| compound | system | theory | remark | O 1s BE shift (initial state only) vs. mean O BE of the defect-free film [eV] | change in the atom's initial-state O 1s binding energy on introducing the defect [eV] |
|---|---|---|---|---|---|
| amorphous In-Ga oxide (In:Ga = 3:1) | O atom (bonded to 3 In; 2.84 Å from the defect) at an O vacancy holding one H (charge -1; as H on metal; the missing O was bonded to 3 In and 1 Ga; nearest metals In at 2.1 Å, In at 2.2 Å, Ga at 2.5 Å, In at 2.7 Å and In at 3.6 Å) | DFT-r2SCAN | not checked against measurements; a learned potential made the glass; it may ionize in a larger cell; metals trap two of the electrons, and in HSE06 such forms are almost never as stable as charge +1; without the cell's charged background, about 0.2 eV higher per unit of positive charge; with the core hole its sign may differ | -0.32 | -0.08 |